Q: What does HSE03+SOC give for the (101) surface of LaY4Al5 (space group P4/mmm) (10.6 Å film) (remark: doubtful: it includes the strain energy of another functional's geometry)?
A: The surface energy per unit area is 1.33 J/m2.

Task: estimate the DFT-PBEsol result for CaAg₂Ga₂ (space group P4/nmm).
Answer: unit-cell parameter a 4.282 Å, unit cell dimension c 10.94 Å, density 6.546 g/cc, avg. NN distance rNN 2.697 Å and minimum atomic pair distance r_min 2.503 Å

Task: estimate the BEEF-vdW result for a (101̄0)-oriented surface of ZnSnF₆ (space group R3̄) (t_film = 7.6 Å) (remark: doubtful: it includes the strain energy of another functional's geometry).
Answer: surface energy per unit area 0.71 J/m2

Task: estimate the r2SCAN+rVV10 result for Sn incorporated on the In sublattice (site 1 of 3) in Pt₃In₂ (space group P6₃/mmc) (1/16 substitution).
Answer: DOS within ~0.4 eV of EF 0.207 states/eV per atom